{"compound": "WVSe2Te2", "space_group": "P3m1", "method": "PBE+D3(BJ)", "net moment [μB per atom]": 0.14}
{"compound": "PbHgTe2", "system": "sheet, two layers, turned 180°, Te over Te", "method": "r2SCAN+rVV10", "remark": "doubtful", "ionization potential [eV]": 5.34}
{"compound": "nickel bromide", "system": "two-dimensional (2D) nanosheet, bilayer, parallel stacking, Br above subsurface Br", "method": "DFT (PBE)", "ionization potential [eV]": 5.89}
{"compound": "Bi2S3", "system": "sheet, two layers, parallel, S over Bi", "method": "PBE+D3(BJ)", "ionization potential [eV]": 6.11}
{"compound": "ordered TiTa0.5Nb0.5SiGe", "space_group": "Pmm2", "system": "1/1 superlattice", "method": "RPBE", "density of states within about 0.4 eV of the Fermi level [states/eV per atom]": 0.537}
{"compound": "zirconium disulfide", "system": "two-dimensional (2D) nanosheet, bilayer, parallel stacking, S above subsurface S", "method": "hybrid DFT (HSE06)", "electron affinity [eV]": 5.22}
{"compound": "ordered In0.5Ga0.5P", "space_group": "Pmc21", "system": "1/1 superlattice", "method": "DFT (LDA)", "volume [Å³ per atom]": 22.2}
{"compound": "Bi2SeTe2", "system": "two-dimensional (2D) nanosheet, 2L, parallel, top-layer Te over bottom-layer Se", "method": "PBE+D3(BJ)", "calculated band gap [eV]": 0.55}
{"compound": "zirconium tetrachloride", "space_group": "P2/c", "method": "DFT (LDA)", "energy of formation [eV per atom]": -2.07, "expt.": "formation enthalpy -980.5 kJ/mol (single crystal, 298 K)"}
{"compound": "tin disulfide", "system": "two-dimensional (2D) nanosheet, bilayer, one layer rotated by 180°, S directly above S", "method": "PBE+D3(BJ)", "lattice constant a [Å]": 3.654, "mean distance to the nearest neighbour [Å]": 2.579, "height between the outermost atoms [Å]": 9.580, "spacing of the two layers' centres [Å]": 6.612}
{"compound": "PdCuSnBi", "space_group": "P3m1", "method": "DFT (r2SCAN)", "energy of formation [eV per atom]": -0.15}
{"compound": "BiSbSe2Te", "system": "two-dimensional (2D) nanosheet, 2L, parallel, top-layer Se over bottom-layer Sb", "method": "HSEsol", "remark": "doubtful", "ionization potential [eV]": 5.70}